Simulation summary

With r2SCAN, we obtain for a vacancy of N next to interstitial H in β-Si3N4 (space group P63/m) (charge -2, Cs symmetry, local vibrational mode: the only one, mainly a stretch of Si-H) a v = 0 → 1 transition wavenumber in this mode's one-dimensional anharmonic potential of 1819 1/cm, a ν_anh(0→2) of 3576 1/cm, an anharmonically corrected fundamental band position after H-to-D exchange of 1318 1/cm, an anharmonicity-corrected H/D isotopic wavenumber ratio of 1.380 and a (ν_anh − ν_harm)/ν_harm of -3.5 %. With r2SCAN, we obtain for a H_i-C_Si pair in quartz (silicon dioxide) (space group P3221, no. 154) (charge +1, C1 symmetry, local vibrational mode: the highest of 6, mainly a stretch of O-H) a v = 0 → 1 transition wavenumber in this mode's one-dimensional anharmonic potential of 3512 1/cm, a ν_anh(0→2) of 6841 1/cm, an anharmonically corrected fundamental band position after H-to-D exchange of 2593 1/cm, an anharmonicity-corrected H/D isotopic wavenumber ratio of 1.355 and a (ν_anh − ν_harm)/ν_harm of -4.7 %.